DFT results

Q: What does DFT (r2SCAN) give for NpMoC2 (neptunium molybdenum carbide) (Pnma, #62)?
A: The electrons per atom (filled shells, Np 6d) is 2.5, the electrons per atom (filled shells, Np 5f) is 3.9, the band centre from the Fermi level (filled shells, Np 5f) is -1.21 eV, the electrons per atom (filled shells, Mo 4d) is 4.8, the band centre from the Fermi level (filled shells, Mo 4d) is -3.57 eV and the electrons per atom (filled shells, C 2p) is 3.0.

Task: estimate the DFT (r2SCAN) result for Pt4Ga3Al (R3).
Answer: electrons per atom (filled shells, Pt 5d) 9.0, band centre from the Fermi level (filled shells, Pt 5d) -3.81 eV, electrons per atom (filled shells, Ga 4s) 1.1, band centre from the Fermi level (filled shells, Ga 4s) -7.53 eV, electrons per atom (filled shells, Ga 4p) 2.2 and band centre from the Fermi level (filled shells, Ga 4p) -4.66 eV

Task: estimate the DFT (r2SCAN) result for LaAuIn6 intermetallic (P4/mmm, #123).
Answer: electrons per atom (filled shells, In 5s) 1.1, band centre from the Fermi level (filled shells, In 5s) -6.11 eV, electrons per atom (filled shells, In 5p) 2.1 and band centre from the Fermi level (filled shells, In 5p) -3.47 eV

Q: What does r²SCAN+rVV10 give for Y4Te3Se (Cmmm)?
A: The electrons per atom (filled shells, Y 4d) is 2.3, the electrons per atom (filled shells, Te 5s) is 1.6, the band centre from the Fermi level (filled shells, Te 5s) is -12.85 eV, the electrons per atom (filled shells, Te 5p) is 4.5, the band centre from the Fermi level (filled shells, Te 5p) is -4.49 eV and the electrons per atom (filled shells, Se 4p) is 4.5.